Calculated properties

Calculations on Mg3AsCl3 (Pm) with PET-OMAD-S (machine-learned potential) yield an isotropic shear modulus μ (Hill approximation) of 7.21 GPa, a polycrystalline Young's modulus (Hill) of 19.02 GPa, a Poisson's ratio (Voigt–Reuss–Hill average) of 0.319, an aggregate compressional wave velocity VP of 3.572 km s⁻¹, a transverse sound velocity vt of the polycrystalline aggregate of 1.842 km s⁻¹ and a ΘD (elastic) of 201.3 K.

With rev-vdW-DF2, we obtain for NOBrF4 (I4cm) (at 1 gigapascals) a volume per atom of 14 Å³ per atom.

Calculations on SrAgTeBr (P4/nmm) with r2SCAN0 yield a computed band gap of 2.9 eV.

With BEEF-vdW, we obtain for Mg6MnO8 (Fm-3m) (+0.5% uniaxial strain parallel to [001]) a volume per atom of 10 Å³ per atom.